1. Al$_{3}$GaSb$_{3}$As (Amm2, orthorhombic): DFT-HSE06 (remark: doubtful: it includes the strain energy of another functional's geometry) mixing energy relative to GaAl$_{3}$As$_{4}$ and GaAl$_{3}$Sb$_{4}$ in the Amm2 structure 37.34 meV/atom